First-principles data

* aqueous equilibrium [Ce(H2O)9]⁴⁺ + H3SiO4⁻ ⇌ [Ce(H3SiO4)(H2O)7]³⁺ + 2 H2O, ligand, in any protonation state: silicate: PBE0-D3(BJ)/SMD//B3LYP-D4 with 12 explicit outer waters (remark: the same calculation in ωB97M-V/SMD missed its lab check; the method's mean absolute error on like measurements is 2.2 log units) log10 of the complex formation constant at 25 °C 10.5
* reaction of [Cu(H₂O)₆]²⁺ with S₂O₃²⁻ in water to give [Cu(S₂O₃)(H₂O)₃] and 3 H₂O, ligand, in any protonation state: thiosulfate: ωB97M-V/SMD//B3LYP-D4 with no outer waters (remark: this method missed its lab check; the method's mean absolute error on like measurements is 8.1 log units) log10 of the complex formation constant at 25 °C 17.5, standard free energy of reaction (ΔG°_r, 25 °C) -100.0 kJ mol⁻¹
* complex formation in aqueous solution according to [Cu(H₂O)₄]⁺ + C₇H₆N₂ ⇄ [Cu(C₇H₆N₂)(H₂O)₂]⁺ + 2 H₂O, ligand, in any protonation state: benzimidazole: ωB97M-V/SMD//B3LYP-D4 with 12 explicit outer waters (remark: this method missed its lab check; the method's mean absolute error on like measurements is 1.8 log units) log10 of the complex formation constant at 25 °C 4.7, standard free energy of reaction (ΔG°_r, 25 °C) -26.7 kJ mol⁻¹
* aqueous complex-formation reaction Cu(H₂O)₄⁺ + C₅HF₆O₂⁻ = Cu(C₅HF₆O₂)(H₂O)₂⁰ + 2 H₂O, ligand, in any protonation state: hexafluoroacetylacetonate: ωB97M-V/SMD//B3LYP-D4 with 12 explicit outer waters (remark: this method missed its lab check; the method's mean absolute error on like measurements is 1.8 log units) log10 of the complex formation constant at 25 °C 3.0, standard free energy of reaction (ΔG°_r, 25 °C) -17.3 kJ mol⁻¹
* reaction of [Zn(H₂O)₆]²⁺ with C₂H₂O₂S²⁻ in water to give [Zn(C₂H₂O₂S)(H₂O)₄] and 2 H₂O, ligand, in any protonation state: thioglycolate: ωB97M-V/C-PCM//B3LYP-D4 with no outer waters (remark: the same calculation in ωB97M-V/SMD missed its lab check) log10 of the complex formation constant at 25 °C 24.7
* conversion of [Cu(H₂O)₆]²⁺ to [CuI(H₂O)₄]⁺ in water by uptake of one I⁻ ion and loss of 2 H₂O: LC-ωPBE-D3(BJ)/SMD//B3LYP-D4 with no outer waters (remark: the same calculation in ωB97M-V/SMD missed its lab check; the method's mean absolute error on like measurements is 8.8 log units) log10 of the complex formation constant at 25 °C 8.9
* aqueous equilibrium [Ag(NH3)2]⁺ + NH3 ⇌ [Ag(NH3)3]⁺: ωB97M-V/SMD//B3LYP-D4 with 12 explicit outer waters (remark: this method missed its lab check; the method's mean absolute error on like measurements is 1.8 log units) log10 of the complex formation constant at 25 °C 1.8, standard free energy of reaction (ΔG°_r, 25 °C) -10.2 kJ mol⁻¹
* [Pb(H₂O)₆]²⁺ + C₂H₇NO = [Pb(C₂H₇NO)(H₂O)₄]²⁺ + 2 H₂O (aqueous), ligand, in any protonation state: ethanolamine: ωB97M-V/C-PCM//B3LYP-D4 with no outer waters (remark: the same calculation in ωB97M-V/SMD missed its lab check) log10 of the complex formation constant at 25 °C 8.7
* aqueous complexation reaction [Al(H₂O)₆]³⁺ + C₅H₇NO₄²⁻ = [Al(C₅H₈NO₄)(OH)(H₂O)₄]⁺ + H₂O, ligand, in any protonation state: L-glutamate: r2SCAN-D4/SMD//B3LYP-D4 with no outer waters (remark: the same calculation in ωB97M-V/SMD missed its lab check; the method's mean absolute error on like measurements is 8.8 log units) log10 of the complex formation constant at 25 °C 29.3
* the aqueous equilibrium [Pd(H2O)4]²⁺ + NH2OH ⇌ [Pd(NH2OH)(H2O)3]²⁺ + H2O, ligand, in any protonation state: hydroxylamine: r2SCAN-D4/SMD//B3LYP-D4 with 12 explicit outer waters (remark: the same calculation in ωB97M-V/SMD missed its lab check; the method's mean absolute error on like measurements is 1.9 log units; a structure keeps a stray imaginary mode) log10 of the complex formation constant at 25 °C 11.8
* C₃H₃N₂⁻ binding to [Ru(H₂O)₆]³⁺ in water (giving [Ru(C₃H₄N₂)(OH)(H₂O)₄]²⁺ + H₂O), ligand, in any protonation state: pyrazole: ωB97M-V/C-PCM//B3LYP-D4 with no outer waters (remark: the same calculation in ωB97M-V/SMD missed its lab check) log10 of the complex formation constant at 25 °C 43.3
* the aqueous equilibrium [InCl2(H2O)4]⁺ + Cl⁻ ⇌ [InCl3(H2O)3] + H2O: PBE0-D3(BJ)/SMD//B3LYP-D4 with 12 explicit outer waters (remark: the same calculation in ωB97M-V/SMD missed its lab check; the method's mean absolute error on like measurements is 2.2 log units) log10 of the complex formation constant at 25 °C -3.5
* [Pb(H₂O)₆]²⁺ + C₃H₃N₂⁻ = [Pb(C₃H₄N₂)(OH)(H₂O)₂]⁺ + 3 H₂O (aqueous), ligand, in any protonation state: pyrazole: r2SCAN-D4/SMD//B3LYP-D4 with 12 explicit outer waters (remark: the same calculation in ωB97M-V/SMD missed its lab check; the method's mean absolute error on like measurements is 1.9 log units) log10 of the complex formation constant at 25 °C 7.4
* reaction of [Co(H₂O)₆]²⁺ with C₄H₄O₆²⁻ in water to give [Co(C₄H₄O₆)(H₂O)₃] and 3 H₂O, ligand, in any protonation state: L-tartrate: ωB97M-V/SMD//B3LYP-D4 with 12 explicit outer waters (remark: this method missed its lab check; the method's mean absolute error on like measurements is 1.8 log units) log10 of the complex formation constant at 25 °C 5.5, standard free energy of reaction (ΔG°_r, 25 °C) -31.2 kJ mol⁻¹
* aqueous-phase complexation of [ScF₄(H₂O)₂]⁻ with F⁻ yielding [ScF₅(H₂O)]²⁻ and H₂O: DLPNO-CCSD(T)/CBS//B3LYP-D4 plus ωB97M-V/SMD solvation with no outer waters (remark: the same calculation in ωB97M-V/SMD missed its lab check; the method's mean absolute error on like measurements is 9.5 log units) log10 of the complex formation constant at 25 °C 11.5
* the aqueous equilibrium [Ru(NH3)5(H2O)]³⁺ + NH3 ⇌ [Ru(NH3)6]³⁺ + H2O: r2SCAN-D4/SMD//B3LYP-D4 with no outer waters (remark: the same calculation in ωB97M-V/SMD missed its lab check; the method's mean absolute error on like measurements is 8.8 log units) log10 of the complex formation constant at 25 °C 7.7
* aqueous equilibrium [GeCl4(H2O)] + Cl⁻ ⇌ [GeCl5(H2O)]⁻: ωB97M-V/SMD//B3LYP-D4 with 12 explicit outer waters (remark: this method missed its lab check; the method's mean absolute error on like measurements is 1.8 log units; a species often fell apart among outer waters) log10 of the complex formation constant at 25 °C 0.4, standard free energy of reaction (ΔG°_r, 25 °C) -2.5 kJ mol⁻¹
* ligand exchange [Ru(H₂O)₆]³⁺ + I⁻ → [RuI(H₂O)₅]²⁺ + H₂O in water: LC-ωPBE-D3(BJ)/SMD//B3LYP-D4 with no outer waters (remark: the same calculation in ωB97M-V/SMD missed its lab check; the method's mean absolute error on like measurements is 8.8 log units) log10 of the complex formation constant at 25 °C 9.7
* complex-formation equilibrium Cu(H₂O)₄⁺ + C₄H₅NO₄²⁻ = Cu(C₄H₅NO₄)(H₂O)⁻ + 3 H₂O in aqueous medium, ligand, in any protonation state: L-aspartate: ωB97M-V/SMD//B3LYP-D4 with 12 explicit outer waters (remark: this method missed its lab check; the method's mean absolute error on like measurements is 1.8 log units) log10 of the complex formation constant at 25 °C 9.0, standard free energy of reaction (ΔG°_r, 25 °C) -51.1 kJ mol⁻¹
* the aqueous equilibrium [Sn(H2O)6]⁴⁺ + F⁻ ⇌ [SnF(H2O)5]³⁺ + H2O: ωB97M-V/SMD//B3LYP-D4 with 12 explicit outer waters plus a DLPNO-CCSD(T) correction found without them (remark: the same calculation in ωB97M-V/SMD missed its lab check; the method's mean absolute error on like measurements is 2.3 log units) log10 of the complex formation constant at 25 °C 13.4
* formation of [Fe(NH₃)₂(H₂O)₄]²⁺ from [Fe(NH₃)(H₂O)₅]²⁺ and NH₃ in aqueous solution with release of H₂O: PBE0-D3(BJ)/SMD//B3LYP-D4 with 12 explicit outer waters (remark: the same calculation in ωB97M-V/SMD missed its lab check; the method's mean absolute error on like measurements is 2.2 log units) log10 of the complex formation constant at 25 °C 2.3
* inner-sphere complexation of [AlF(H₂O)₅]²⁺ with F⁻ in water to give [AlF₂(H₂O)₄]⁺ and H₂O: ωB97M-V/SMD//B3LYP-D4 with 12 explicit outer waters (remark: this method missed its lab check; the method's mean absolute error on like measurements is 1.8 log units) log10 of the complex formation constant at 25 °C 5.2, standard free energy of reaction (ΔG°_r, 25 °C) -29.6 kJ mol⁻¹
* binding of the C₂F₃O₂⁻ anion to [Cu(H₂O)₆]²⁺ yielding [Cu(C₂F₃O₂)(H₂O)₅]⁺ + H₂O in water, ligand, in any protonation state: trifluoroacetate: PBE0-D3(BJ)/SMD//B3LYP-D4 with 12 explicit outer waters (remark: the same calculation in ωB97M-V/SMD missed its lab check; the method's mean absolute error on like measurements is 2.2 log units) log10 of the complex formation constant at 25 °C 3.0
* solution-phase equilibrium S₂O₃²⁻ + [Co(H₂O)₆]²⁺ ⇌ [Co(S₂O₃)(H₂O)₅]⁰ + H₂O (solvent: water), ligand, in any protonation state: thiosulfate: PBE0-D3(BJ)/SMD//B3LYP-D4 with no outer waters (remark: the same calculation in ωB97M-V/SMD missed its lab check; the method's mean absolute error on like measurements is 8.8 log units) log10 of the complex formation constant at 25 °C 12.8